crystal	symmetry	system	method	remark	result
Mg5Si3	Fmmm	As substituting for Si (5-fold site), 1 in 12	HISS	-	average DOS within approximately ±0.4 eV of the Fermi level 0.202 states/eV per atom
Ba2PtCu	R3m	K substituting for Ba (site 1 of 2), 1 in 14	HSE06	-	average DOS within approximately ±0.4 eV of the Fermi level 0.563 states/eV per atom
orthorhombic MoIn₂SbO₈	Cmmm	V_O× (next to 2 In and 1 Sb), 24-atom cell	HSE06	not the ground state	calculated ε(lowest unoccupied) − ε(highest occupied) 1.066 eV; total spin moment m_s of the cell 2 μB; largest atomic spin magnetic moment 0.571 μB
Ca4MgTe5	R-3m	(11-20) surface, 6.6 Å film	PBEsol	-	electron affinity χ 3.13 eV
orthorhombic Ga₂BN₂P	Imm2	(100)-oriented surface, 4.8 Å film	PBEsol	-	surface energy per unit area 1.40 J m⁻²
monoclinic Cu₅Si₂S₇	C2	Nᵢ×, 28-atom cell	PBEsol	doubtful: it relaxed to a cell whose proportions differ from the given one's by over 8%	average DOS within approximately ±0.4 eV of the Fermi level 0.352 states/eV per atom
orthorhombic K₄Cu₂SbBi	Amm2	-	PBEsol+U	-	volume per atom 32.4 Å³ per atom
rhombohedral BaOsF₆	R3̄m	Ca_Ba, 1 in 4	r2SCAN	-	unit-cell parameter a 7.443 angstrom; c-axis length 7.104 angstrom; doped-site bond distance d_avg, averaged over the 12 nearest neighbours 2.667 angstrom; ΔV/V (per-atom volumes) -3.875 %
tetragonal TiCo₃	I4/mmm	(100)-oriented surface, 3.6 Å film	WC	doubtful	work function 3.27 eV
orthorhombic Mo₂RhNi	Pmmm	Ni_Mo×, 32-atom cell	r2SCAN+rVV10	-	average DOS within approximately ±0.4 eV of the Fermi level 0.830 states/eV per atom
VHf₃NbC₅	-	(010) thin film, about 9 Å thick (on the ordered crystal's own axes), with W for the outermost Nb	WC	-	work function 3.63 eV
cubic NbV₂	Fd3̄m	Vac_Nb×, 24-atom cell	r2SCAN	-	mean outward NN displacement Δr around the defect 0.052 angstrom; largest host-atom relaxation distance 0.067 angstrom